First-principles data

the reaction Si2H6* → 2 SiH3* on Mo(110) precovered with 5.3 Cl per nm², 1.12 nm² cell by harmonic transition-state theory on RPBE//rev-vdW-DF2 (remark: the layer rearranges into a higher form than its reference, and a lower one may exist) → log₁₀(k_−1/s⁻¹), reverse step, per site with θ = 1 for each reacting adsorbate, T = 300 °C 0.8, log10 of the reactive sticking coefficient at 300 °C, neglecting site blocking by the layer 0.0